Computed values

DD-PBE0 on HSE06 geometries run on gallium mononitride (GaN), nearest-neighbor S_N–V_Ga pair, charge 0, spin 1, about C1 symmetry, nucleus: Ga with 4 N at 1.93 to 1.96 Å, 1.93 Å from the atom with the most spin, the higher in isotropic coupling's size of 2 such finished: ⁶⁹Ga quadrupole coupling constant = 10.2 MHz, local spin population from Voronoi analysis = -0.006 electrons